Computed values

With r2SCAN, we obtain for YBi(AsO4)2 (space group I-4m2) a maximum longitudinal piezoelectric coefficient e33* of 0.49 C m⁻², a piezoelectric coefficient d33 maximized over crystal orientation of 4.0 pC/N, a max. shear d coefficient of 7.7 pC/N, an absolute value of the hydrostatic piezoelectric charge coefficient of 0.0 pC/N, a piezoelectric voltage constant g33 maximized over crystal orientation of 27.2 mV m/N and a (k_t²)_max of 0.8 %.
With r2SCAN, we obtain for Na2Cd(SO4)2·4H2O (space group No. 14) (remark: without LO-TO splitting) a maximum zone-center phonon frequency (no LO-TO splitting) of 3514 cm⁻¹.
With HSE06, we obtain for Ga2Mg3Se6 (space group No. 146) an electronic dielectric constant of 5.10, an optical index n of 2.26, an optical anisotropy Δn of 0.009, an optical reflectivity at photon energies below Eg of 0.149 and an electronic polarisability of 39.5 Å³ per formula unit.
Calculations on Bi2Ba3 (space group No. 164) (at 600 K) with r2SCAN+rVV10 yield a frequency at 50% cumulative lattice thermal conductivity for 100 nm grains of 29 cm⁻¹ and a frequency at 90% cumulative lattice thermal conductivity for 100 nm grains of 67 cm⁻¹.
With r2SCAN, we obtain for SiP2O7 (space group P63/m) (remark: has imaginary modes) a most imaginary phonon frequency of -36 cm⁻¹, a highest lattice vibrational frequency of 1297 cm⁻¹ and a maximum longitudinal phonon frequency at the Gamma point of 1292 cm⁻¹.
With r2SCAN, we obtain for RuBa2OF6 (space group No. 9) a theoretical smallest direct band-gap energy Eg,dir of 0.18 eV.
Calculations on Sn2CaO5 (space group No. 2) (at 300 K) with r2SCAN yield a frequency at 50% cumulative lattice thermal conductivity for 100 nm grains of 89 cm⁻¹ and a frequency at 90% cumulative lattice thermal conductivity for 100 nm grains of 290 cm⁻¹.
With HSE06, we obtain for VCuK2S4 (space group No. 70) an electronic dielectric constant of 4.54, an optical index n of 2.13, an optical anisotropy Δn of 0.417, an optical reflectivity at photon energies below Eg of 0.130 and an electronic polarisability of 24.7 Å³ per formula unit.